Calculated properties

| compound | space group | system | method | remark | result |
|---|---|---|---|---|---|
| wz-AlN with a cation-site Cr concentration of 25% | - | no applied stress, one SQS realization with cell contents Al36Cr12N48, uniformly poled (one domain) | HSE06 hybrid DFT | not checked against measurements | e33 2.31 C m⁻²; e31 -0.73 C m⁻²; e15 -0.02 C m⁻²; effective e31 of a clamped film -2.03 C m⁻² |
| a free-standing (101) film of 8 cation layers cut from polar orthorhombic (Pca21) HfO2 | - | polar axis c, with 2 × (O replaced by 2 F) on each face per 36 Å² cell | one-shot HSE06 on r2SCAN+rVV10 orbitals and geometries | not checked against measurements | polymorph energy of the bulk from which the slab was cut, measured from the monoclinic (P21/c) bulk 71.9 meV per cation |
| non-crystalline In–Ga–Zn oxide with [In]:[Ga]:[Zn] = 4:2:3 | - | O atom (bonded to 2 In and 1 Zn at 1.87 to 2.08 Å), pristine, quenched model 2 | r2SCAN meta-GGA | such values missed their lab check; a learned potential made the glass | electric quadrupole coupling constant C_Q of the O-17 nucleus 4.74 MHz; quadrupolar asymmetry 0.37 |
| [HfF2(OH)3(H2O)]⁻ dissolved in water | - | octahedral, S = 0 | B3LYP-D4/C-PCM with no outer waters | - | length of the shortest Hf–F bond 2.031 Å; Hf–F bond length (max) 2.039 Å; shortest distance from Hf to a coordinated hydroxide oxygen 2.029 Å; longest Hf–O(hydroxide) bond length 2.066 Å; Hf–O(H2O) bond length 2.399 Å |
| β-Si3N4(0001) (NH2: 6.0 nm⁻², NH: 6.0 nm⁻²) | - | band of the wag of NH2 bonded to Hf and Si (mixed with the twist of NH2 bonded to Hf and Si; the highest in wavenumber of 3 such; one mode per cell) at the reacting site before the step N-HfCl3* + NH3 → N-HfCl2(NH2)* + HCl (earlier: HfCl4 binds at N-H and loses Cl as HCl), lateral cell size 1.5 nm² | rev-vdW-DF2 | not checked against measurements | infrared intensity I_⊥ (per cell, field perpendicular to the surface plane) 35 km/mol |
| adlayer of chd on Ru(10-15) | - | 1.69 nm² cell, chd: 1,3-cyclohexadiene | RPBE//rev-vdW-DF2 | not checked against measurements | mean adsorption energy per adsorbate at 0.6 per nm² (negative values mean binding) -1.61 eV; mean adsorption energy per adsorbate at 1.2 per nm² (negative values mean binding) -1.49 eV; mean adsorption energy per adsorbate at 1.8 per nm² (negative values mean binding) -1.38 eV; mean adsorption energy per adsorbate at 2.4 per nm² (negative values mean binding) -1.18 eV; mean adsorption energy per adsorbate at 3.0 per nm² (negative values mean binding) -0.54 eV |
| Os(0001) substrate with a pseudomorphic Ti coating | - | 1 monolayer | r2SCAN+rVV10 | - | work function (WF) 4.41 eV; min. distance, first deposited layer to substrate osmium atoms 2.63 Å; average Bader charge of the first-layer atoms 0.51 e; surface-layer spin moment per atom, magnitude, from Hirshfeld analysis 0.95 μB; top-layer d-band center, ε_d − E_F 1.22 eV |
| amorphous Al2O3 with 7.2 OH/nm² | - | reaction O-H* + MoCl5 → O-MoCl4* + HCl at a full inhibitor layer of butyl(dimethylamino)dimethylsilane (bound by SiMe2(nBu)(NMe2) + H* → SiC6H15* + C2H7N; 2.7 per nm²), A = 1.11 nm², P = 10 Pa | transition-state theory on rev-vdW-DF2//r2SCAN+rVV10 | not checked against measurements; a higher saddle may lie on the way; from a constrained structure, not a true saddle; one patch of a glass that a learned potential made; the slab has a lower form; with estimated vibrations | log10 of the site-normalised net rate (s⁻¹) at 250 °C, parallel reactions not considered -28.0; log10 of the site-normalised net rate (s⁻¹) at 400 °C, parallel reactions not considered -22.3; log10 of the site-normalised net rate (s⁻¹) at 550 °C, parallel reactions not considered -18.7 |
| bare NiSi(010), in the setting Pnma, whose b is the shortest axis | - | surface Ni atom (bonded to 4 Si, and to Cl and Mo of the adsorbate; 0.4 Å above the adsorbate-free surface's top heavy atom) beside intact adsorbed MoO2Cl2, coverage 0.89 per nm² | r2SCAN ΔSCF on r2SCAN+rVV10 geometries | its lab check passed, but had no case like this; the thin slab distorts; the surface is metastable, as it has a lower form; its calibration, in a metal, may not carry over | E_B(Ni 2p3/2) (E_F = 0, calibrated to one experimental line) 852.90 eV |
| non-crystalline In–Ga–Zn oxide with [In]:[Ga]:[Zn] = 3:1:1 | - | O atom (bonded to 2 In, 1 Ga and 1 Zn; 2.77 Å from the defect) at interstitial H (charge -1; as a hydroxyl; nearest metals In at 2.7 Å, In at 2.8 Å, In at 2.9 Å, Ga at 2.9 Å and Zn at 3.1 Å) | r2SCAN meta-GGA | not checked against measurements; a learned potential made the glass; it may ionize in a larger cell; metals trap two of the electrons, and in HSE06 such forms are almost never as stable as charge +1; includes a lasting rearrangement of the glass; without the cell's charged background, about 0.2 eV higher per unit of positive charge; with the core hole its sign may differ | initial-state O 1s binding energy relative to the average for oxygen in the defect-free film 0.16 eV; initial-state oxygen 1s core-electron binding energy minus that of the same atom without the defect 0.25 eV |
| HfSiO4 (hafnium(IV) silicate) | I4_1/amd, no. 141 | substitutional boron impurity at the silicon site (B_Si), charge 0, spin 1/2, about Cs symmetry, nucleus: Hf with 8 O at 2.08 to 2.37 Å, 2.37 Å from the atom with the most spin | PBEsol on HSE06 geometries | the isotropic part lacks core polarization | isotropic hyperfine coupling constant of ¹⁷⁷Hf -8.95 MHz; axial part (A∥ − A_iso)/2 of the ¹⁷⁷Hf hyperfine tensor -0.38 MHz |
| an extra Ru atom in amorphous ZrO2 | - | charge +3, mean over cells' lowest sites | r2SCAN meta-GGA | a learned potential made the glass | net Bader charge of Ru 1.50 e; net spin magnetization 1 μB |
| underdense amorphous InGaZnO4 of density 4.75 g/cm³ | - | 24 Zn atoms, pristine, quenched model 5 | r2SCAN meta-GGA | such values missed their lab check; a learned potential made the glass | mean absolute ⁶⁷Zn NQCC (C_Q) over all Zn nuclei 24.1 MHz; average absolute nuclear quadrupole coupling constant (C_Q) of ⁶⁷Zn for the 23 sites with 4-fold oxygen coordination 23.0 MHz |
| isolated neutral Cl–Tl atom pair | - | CM-frame energies, classical scattering off the repulsive wall of the lowest electronic state found | scalar-relativistic r2SCAN | not checked against measurements | transport cross-section σ_tr at E = 100 eV 4.51 Å²; transport cross-section σ_tr at E = 300 eV 2.77 Å²; transport cross-section σ_tr at E = 1000 eV 1.50 Å²; transport cross-section σ_tr at E = 3000 eV 0.769 Å² |
| gaseous Zr(MeCp)(NEt2)3 | - | - | PBE0-D3(BJ) | - | molecular dipole moment 0.62 D; energy of the highest occupied molecular orbital -5.44 eV; calculated HOMO–LUMO gap 5.20 eV; E_ZPE 1385.8 kJ mol⁻¹; standard entropy S° at 298 K 769 J/(mol K); ω of the strongest IR band (harmonic) 3119 cm^-1 |
| Hf2Si2O5N2 glass | - | reaction Hf-N + H2O → Hf-OH + H-N of one molecule with one Hf-N bond, one typical site, bond length 2.08 Å, attacked Hf bound to 5 O and 2 N, leaving N bound to 1 Si and 2 Hf with angles of 106° and 122° to that bond | r2SCAN on r2SCAN+rVV10 geometries | barely checked against measurements; a learned potential made the glass; other bonds change too; probably about 0.2 eV too low, to judge by coupled cluster on molecules; the search is unsure in glasses with a metal; the attacked bond doesn't fully break | transition state energy E_TS (referenced to the free gas and pristine glass) 1.06 eV |
| H at the Σ5 (210)[001] symmetric tilt grain boundary of Cu (fcc) | - | interstitial solute, 3.5×10¹⁴ atoms/cm² | LAK + Landauer transport | the same calculation in r2SCAN missed its lab check on pure metals' clean boundaries | additional specific resistance due to the solute 0.090 fΩ m²; specific resistance 0.236 fΩ m²; mean electron reflection probability 21.4 %; Landauer conductance per unit area 0.9070 ×10¹⁵ S/m² |
| adsorbed C2H6 on unpassivated Si(100) with a p(2×2) buckled-dimer reconstruction | - | intact molecule, surface coverage 0.85 nm^-2 | r2SCAN+rVV10 | - | adsorption-induced deformation energy of the surface 0.00 eV; adsorbate preparation energy 0.00 eV; interaction energy (E_int) of the distorted fragments, adsorbate and surface -0.27 eV; E_ads,nl (nonlocal dispersion part of the adsorption energy) -0.17 eV |
| intermediate in the aqueous oxidation of the Si-Ge bond of SiH2F-GeH3 (a cluster model of SiGe) by H2O2 | - | 3 further explicit waters, etchant at 1 mol/L, multistep oxidation; at this point: adduct | B3LYP-D4/C-PCM | - | Si–Ge distance to the leaving group 2.411 Å; length of the new Si-O bond 1.918 Å; angle between the newly formed bond and the leaving-group bond 85 ° |
| amorphous organosilicate dielectric (SiCOH) averaging 0.33 methyl groups per silicon atom (simulated as Si30C10O55H30) | - | reaction Si-CH3 + H2 → Si-H + CH4 of one molecule with one Si-CH3 bond, at one 1.83 Å Si–C linkage selected for a low-energy saddle point, target Si bonded to 3 O and 1 C, leaving C to 3 H and 1 Si, with Si–C–X angles of 107°, 112° and 113° | r2SCAN+rVV10 | barely checked against measurements; the glass is a bond-switching model; other bonds change too; probably about 0.2 eV too low, to judge by coupled cluster on molecules | transition state energy E_TS (referenced to the free gas and pristine glass) 2.83 eV; activation energy E_a from the lowest-energy pre-reaction state at the bond 2.91 eV |
| TaC | Fm-3m | interstitial O, under 1 bar of O2, if no compound forms | RPBE on rescaled r2SCAN geometries | not checked against measurements | base-10 logarithm of the solid solubility of oxygen at 100 °C in atoms per matrix atom -38.8; base-10 logarithm of the solid solubility of oxygen at 400 °C in atoms per matrix atom -23.5; base-10 logarithm of the solid solubility of oxygen at 800 °C in atoms per matrix atom -16.4 |
| gas-phase ion-pair formation e⁻ + AlMe2(NH2) → AlMe2⁺ + NH2⁻ + e⁻ | - | - | PBE0-D3(BJ)//ωB97X-D3(BJ) | not checked against measurements | thermodynamic threshold energy at 0 K 10.13 eV |
| an isolated pair of neutral He and Re atoms | - | lowest electronic state found, spin-unrestricted | scalar-relativistic r2SCAN | - | expectation value of S² at a separation of 2.4 Å 8.79; expectation value of S² at a separation of 2.6 Å 8.79; expectation value of S² at a separation of 2.8 Å 8.79; expectation value of S² at a separation of 3 Å 8.79; expectation value of S² at a separation of 3.25 Å 8.79 |
| TiSi2 (titanium disilicide) | Cmcm, no. 63 | freestanding (110) thin film (t = 0.46 nm), 8-layer slab, Si-terminated on both sides, outermost Si–Si interlayer spacing 0.40 Å before relaxation | PBEsol on rescaled r2SCAN geometries | - | DOS at E_F 0.876 states/(eV atom) |